crystal	system	theory	length of the new H-P bond in the product [Å]	length of the new O-In bond in the product [Å]
InP(110) clean surface	reaction H2O → OH* + H* (dissociative adsorption), surface cell area 1.47 nm²	r2SCAN+rVV10	1.42	2.19